First-principles data

SiC (No. 216), interstitial Si at the Si core of the 90° Shockley partial, Burgers vector 1/6⟨112⟩, line along ⟨110⟩, glide plane (111), core structure: glide set, with the double-period reconstruction, one defect per 12.3 Å of line | HSE06 on r²SCAN geometries (remark: the same calculation in r2SCAN missed its lab check in Si; the core shifts or is rebuilt, so it depends on the defects' spacing; an electronic state is unsure) | defect–dislocation binding energy at E_F = E_V + 0.64 eV, positive for attraction: 2.79 eV | defect–dislocation binding energy at E_F = E_V + 2.23 eV, positive for attraction: 4.26 eV